Computed values

r2SCAN gives NbNaO2 (P6_3/mmc) a magnetic moment of 0.0 Bohr magnetons per atom.

r2SCAN gives AlBe2NaO4 (R-3m) a magnetic moment of 0.0 Bohr magnetons per atom.

HSE06 gives Y12AuNb3O28 (P2) a magnetic moment of 0.0 Bohr magnetons per atom.

r2SCAN predicts that Ca2As2O7 (Pnma) has a magnetic moment of 0.0 Bohr magnetons per atom.

r2SCAN+D4 predicts that Ra2P (I-42d) has a magnetic moment of 0.0 Bohr magnetons per atom.

r2SCAN gives Al2Rh3Cr10 (I4/mmm) (remark: the magnetic order is undecided) a magnetic moment of 0.5 Bohr magnetons per atom.

HSE06+D3 predicts that Cu3AsO4 (I-42m) has a magnetic moment of 0.0 Bohr magnetons per atom.

r2SCAN predicts that Cu8NiP3 (P6_3) has a magnetic moment of 0.0 Bohr magnetons per atom.

HSEsol predicts that ReMoRuIn18O36 (P3) (remark: the magnetic order is undecided) has a magnetic moment of 0.1 Bohr magnetons per atom.

r2SCAN+rVV10 gives As4O6 (Cmcm) a magnetic moment of 0.0 Bohr magnetons per atom.

r2SCAN gives RhNb2O6 (P42/mnm) a magnetic moment of 0.0 Bohr magnetons per atom.

rev-vdW-DF2 predicts that InOF (Pmmn) has a magnetic moment of 0.0 Bohr magnetons per atom.

r2SCAN predicts that Cu5LiAs2S8 (Pm) has a magnetic moment of 0.0 Bohr magnetons per atom.

r2SCAN gives ReMnO5 (C2/c) a magnetic moment of 0.0 Bohr magnetons per atom.

r2SCAN+rVV10 gives SnZnLi2S4 (I-4) a magnetic moment of 0.0 Bohr magnetons per atom.

r2SCAN predicts that ScPt2In2 (Pmmn) has a magnetic moment of 0.0 Bohr magnetons per atom.

r2SCAN+rVV10 gives As9S7 (P1) a magnetic moment of 0.0 Bohr magnetons per atom.

r2SCAN gives Nb5B2HSe (I4/mcm) a magnetic moment of 0.0 Bohr magnetons per atom.

r2SCAN+rVV10 predicts that CdAgLiSiO4 (I-4) has a magnetic moment of 0.0 Bohr magnetons per atom.

HSE06+D3 predicts that Hg3B2F12 (C2/c) has a magnetic moment of 0.0 Bohr magnetons per atom.

r2SCAN predicts that CoScP (Pnma) has a magnetic moment of 0.3 Bohr magnetons per atom.

r2SCAN predicts that Nb2La2O7Br2 (P4_2/m) has a magnetic moment of 0.0 Bohr magnetons per atom.

r2SCAN predicts that KVO3·H2O (P2_12_12_1) has a magnetic moment of 0.0 Bohr magnetons per atom.

HSE06 gives Sn11GaSr4O16 (P1) (remark: the magnetic order is undecided) a magnetic moment of 0.0 Bohr magnetons per atom.